{"formula": "bare (111)-oriented iridium surface", "case": "surface Ir atom (bonded to H and 9 Ir; 0.1 Å above the adsorbate-free surface's top heavy atom) beside reacted HI (split into I (on Ir) and H (on Ir)), adsorbate coverage of 0.98 per nm²", "xc": "PBEsol ΔSCF on r2SCAN+rVV10 geometries", "remark": "its lab check passed, but had no case like this; other products may be lower", "Ir 4f7/2 binding energy (referenced to the Fermi level, calibrated to one measured line) [eV]": 60.51, "Ir 4f7/2 binding energy shift relative to the substrate peak [eV]": -0.29}